ZrTi2Ga5 (I4/mmm, No. 139), (114) face by DFT-r2SCAN → work function φ 4.35 eV
TaNi5 (C2/m, No. 12), (001) face, spin-unpolarized by r2SCAN+rVV10 → work function φ 4.67 eV
L12 NbZn3, (310) face by DFT-PBEsol → work function φ 4.05 eV
Ca3Pd6Bi5 (Immm), (012) surface by DFT-r2SCAN → work function φ 3.85 eV
Li2CuGa2 (R-3m, No. 166), (0001) face by DFT-r2SCAN → work function φ 2.37 eV
Ni8Si (I4/mmm, No. 139), (211) face by DFT-r2SCAN → work function φ 4.43 eV
La2Pd3Al2 (Cmcm, No. 63), (112) face by DFT-r2SCAN → work function φ 3.44 eV
Nb4Re (R-3m, No. 166), (10-14) face by DFT-r2SCAN → work function φ 3.90 eV
A15 Ti3Ir, (211) face by r2SCAN+rVV10 → work function φ 3.85 eV
Sc8N5 (R-3m, No. 166), (10-17) face by r2SCAN+rVV10 → work function φ 3.16 eV
ScMnPt6 (P4/mmm, No. 123), (113) face by DFT-r2SCAN → work function φ 4.82 eV
WCr2 (I4/mmm, No. 139), (110) face, spin-unpolarized by DFT-r2SCAN → work function φ 4.86 eV
CoSi4 (I4/mmm, No. 139), (112) face, spin-unpolarized by DFT-r2SCAN → work function φ 4.76 eV
MoPd2 (Immm, No. 71), (110) face by DFT-r2SCAN → work function φ 4.89 eV
α-Hg, (0001) face by r2SCAN+rVV10 → work function φ 4.67 eV [measured: Hg (solid, R-3m): work function 4.46 eV (polycrystal, 173 K, photoemission)]
Y2Bi2O (C2/m, No. 12), (201) face by r2SCAN+rVV10 → work function φ 4.15 eV